{"compound": "bare TiN(100)", "system": "ordered monolayer of the alkyne C10H18 (R-C≡CH → RCC* + ½ H2, R = octyl), 4.48 molecules per nm², 2 per cell", "method": "optB88-vdW on rev-vdW-DF2 geometries", "remark": "not checked against measurements", "reaction energy per molecule (from the uncoated surface and the gas, negative if favourable) [eV]": -1.29}
{"compound": "bare Mo(110)", "system": "ordered monolayer of the thiol C6H5F9S (R-SH → RS* + ½ H2, R = 1H,1H,2H,2H-perfluorohexyl), 2.38 molecules per nm², 1 per cell", "method": "optB88-vdW on rev-vdW-DF2 geometries", "remark": "not checked against measurements", "reaction energy per molecule (from the uncoated surface and the gas, negative if favourable) [eV]": -3.08}
{"compound": "WO3(001) (monoclinic, clean surface)", "system": "ordered monolayer of the phosphonic acid C8H19O3P (R-PO(OH)2 → RPO3H* + H*, R = octyl, H* on a surface anion), grafting density 1.84 molecules/nm², 1 per simulation cell", "method": "BEEF-vdW on rev-vdW-DF2 geometries", "remark": "not checked against measurements; protons moved, so the layer isn't quite the equation's product", "reaction energy per molecule (from the uncoated surface and the gas, negative if favourable) [eV]": -1.99}
{"compound": "bare Au(111) surface", "system": "ordered monolayer of the thiol C18H38S (R-SH → RS* + ½ H2, R = octadecyl), grafting density 3.92 molecules/nm², 2 per simulation cell", "method": "rev-vdW-DF2", "remark": "not checked against measurements; without the metal adatoms that real thiolates bind; without the herringbone reconstruction", "reaction energy per molecule (from the uncoated surface and the gas, negative if favourable) [eV]": -2.04, "reaction energy per area (from the uncoated surface and the gas, negative if favourable) [eV/nm²]": -8.0}
{"compound": "bare Ta(110)", "system": "ordered monolayer of the carboxylic acid C19H38O2 (R-COOH → RCOO* + ½ H2, R = octadecyl), 5.21 molecules per nm², 2 per cell", "method": "BEEF-vdW on rev-vdW-DF2 geometries", "remark": "not checked against measurements; a carboxylate has bent over, and binds through its carbon too", "reaction energy per molecule (from the uncoated surface and the gas, negative if favourable) [eV]": -3.38}
{"compound": "bare Cu(111) surface", "system": "ordered monolayer of the thiol C11H24OS (R-SH → RS* + ½ H2, R = 11-hydroxyundecyl), grafting density 3.64 molecules/nm², 1 per simulation cell", "method": "BEEF-vdW on rev-vdW-DF2 geometries", "remark": "not checked against measurements; without the metal adatoms that real thiolates bind", "reaction energy per molecule (from the uncoated surface and the gas, negative if favourable) [eV]": -1.38}
{"compound": "bare Ru(0001) surface", "system": "ordered monolayer of the phosphonic acid C2H7O3P (R-PO(OH)2 → RPO3H* + ½ H2, R = ethyl), grafting density 3.97 molecules/nm², 1 per simulation cell", "method": "rev-vdW-DF2", "remark": "not checked against measurements", "reaction energy per molecule (from the uncoated surface and the gas, negative if favourable) [eV]": -2.15, "reaction energy per area (from the uncoated surface and the gas, negative if favourable) [eV/nm²]": -8.5, "work function of the uncoated surface [eV]": 5.36}
{"compound": "ZrO2(-111) (monoclinic, clean surface)", "system": "ordered monolayer of the carboxylic acid C5H10O2 (R-COOH → RCOO* + H*, R = butyl, H* on a surface anion), grafting density 4.51 molecules/nm², 2 per simulation cell", "method": "rev-vdW-DF2", "remark": "not checked against measurements", "reaction energy per molecule (from the uncoated surface and the gas, negative if favourable) [eV]": -2.08, "reaction energy per area (from the uncoated surface and the gas, negative if favourable) [eV/nm²]": -9.4}
{"compound": "hydroxyl-terminated α-Al2O3(0001) (bridging OH, 15.3 nm⁻²)", "system": "ordered monolayer of the silanetriol C11H26O4Si (O-H* + R-Si(OH)3 → O-Si(OH)2R* + H2O, R = 11-hydroxyundecyl), grafting density 5.11 molecules/nm², 1 per simulation cell", "method": "optB88-vdW on rev-vdW-DF2 geometries", "remark": "not checked against measurements; the silanes aren't cross-linked", "reaction energy per molecule (from the uncoated surface and the gas, negative if favourable) [eV]": -1.33}
{"compound": "clean anatase TiO2(101) surface", "system": "ordered monolayer of the carboxylic acid C7H6O2 (R-COOH → RCOO* + H*, R = phenyl, H* on a surface anion), grafting density 5.17 molecules/nm², 2 per simulation cell", "method": "optB88-vdW on rev-vdW-DF2 geometries", "remark": "not checked against measurements; protons moved, so the layer isn't quite the equation's product", "reaction energy per molecule (from the uncoated surface and the gas, negative if favourable) [eV]": -1.59}
{"compound": "bare monoclinic HfO2(001)", "system": "ordered monolayer of the amine C10H6F17N (R-NH2 → RNH2*, R = 1H,1H,2H,2H-perfluorodecyl), 2.53 molecules per nm², 2 per cell", "method": "BEEF-vdW on rev-vdW-DF2 geometries", "remark": "not checked against measurements; includes a rearrangement of the surface", "reaction energy per molecule (from the uncoated surface and the gas, negative if favourable) [eV]": -2.14}
{"compound": "α-quartz SiO2(0001) with 9.7 geminal silanols per nm²", "system": "ordered monolayer of the aminosilane C16H21NSi (O-H* + R-SiMe2(NMe2) → O-SiMe2R* + HNMe2, R = biphenyl-4-yl), 3.25 molecules per nm², 2 per cell", "method": "optB88-vdW on rev-vdW-DF2 geometries", "remark": "not checked against measurements", "reaction energy per molecule (from the uncoated surface and the gas, negative if favourable) [eV]": -0.83}
{"compound": "bare Co(0001) surface", "system": "ordered monolayer of the amine C8H19N (R-NH2 → RNH2*, R = octyl), grafting density 3.81 molecules/nm², 1 per simulation cell", "method": "r2SCAN+rVV10 on rev-vdW-DF2 geometries", "remark": "not checked against measurements", "reaction energy per molecule (from the uncoated surface and the gas, negative if favourable) [eV]": -1.51, "work function of the uncoated surface [eV]": 5.11}
{"compound": "adsorbate-free GaN(10-10)", "system": "ordered monolayer of the thiol C8H18S (R-SH → RS* + H*, R = octyl, H* on a surface anion), grafting density 4.06 molecules/nm², 2 per simulation cell", "method": "BEEF-vdW on rev-vdW-DF2 geometries", "remark": "not checked against measurements", "reaction energy per molecule (from the uncoated surface and the gas, negative if favourable) [eV]": -2.92}
{"compound": "bare Ir(111)", "system": "ordered monolayer of the phosphonic acid C12H27O3P (R-PO(OH)2 → RPO3H* + ½ H2, R = dodecyl), 4.49 molecules per nm², 2 per cell", "method": "rev-vdW-DF2", "remark": "not checked against measurements; a thicker slab probably binds a little more strongly", "reaction energy per molecule (from the uncoated surface and the gas, negative if favourable) [eV]": -2.16, "reaction energy per area (from the uncoated surface and the gas, negative if favourable) [eV/nm²]": -9.7}
{"compound": "β-Si3N4(0001) with 6.0 OH and 6.0 NH per nm²", "system": "ordered monolayer of the aminosilane C22H49NSi (O-H* + R-SiMe2(NMe2) → O-SiMe2R* + HNMe2, R = octadecyl), 2 molecules per nm², 1 per cell", "method": "r2SCAN+rVV10 on rev-vdW-DF2 geometries", "remark": "not checked against measurements", "reaction energy per molecule (from the uncoated surface and the gas, negative if favourable) [eV]": -2.17}
{"compound": "bare W(110) surface", "system": "ordered monolayer of the phosphonic acid C18H39O3P (R-PO(OH)2 → RPO3* + H2, R = octadecyl), grafting density 4.72 molecules/nm², 1 per simulation cell", "method": "r2SCAN+rVV10 on rev-vdW-DF2 geometries", "remark": "not checked against measurements", "reaction energy per molecule (from the uncoated surface and the gas, negative if favourable) [eV]": -5.07, "work function of the uncoated surface [eV]": 5.02}
{"compound": "(2×1)-reconstructed Si(100) surface with each dimer atom capped by a single H", "system": "ordered monolayer of the alkene C13H27N (Si-H* + R-CH=CH2 → Si-CH2CH2R*, R = 11-aminoundecyl), grafting density 3.38 molecules/nm², 2 per simulation cell", "method": "rev-vdW-DF2", "remark": "not checked against measurements", "reaction energy per molecule (from the uncoated surface and the gas, negative if favourable) [eV]": -2.44, "reaction energy per area (from the uncoated surface and the gas, negative if favourable) [eV/nm²]": -8.3}
{"compound": "bare Ag(111) surface", "system": "ordered monolayer of the phosphonic acid C4H11O3P (R-PO(OH)2 → RPO3H* + ½ H2, R = butyl), grafting density 3.97 molecules/nm², 2 per simulation cell", "method": "optB88-vdW on rev-vdW-DF2 geometries", "remark": "not checked against measurements", "reaction energy per molecule (from the uncoated surface and the gas, negative if favourable) [eV]": -1.66}
{"compound": "adsorbate-free Cu2O(111)", "system": "ordered monolayer of the thiol C7H8S (R-SH → RS* + H*, R = benzyl, H* on a surface anion), grafting density 4.84 molecules/nm², 3 per simulation cell", "method": "r2SCAN+rVV10 on rev-vdW-DF2 geometries", "remark": "not checked against measurements; a non-stoichiometric surface may be more stable; the molecules pull a cation off the surface, and may etch it", "reaction energy per molecule (from the uncoated surface and the gas, negative if favourable) [eV]": -2.17}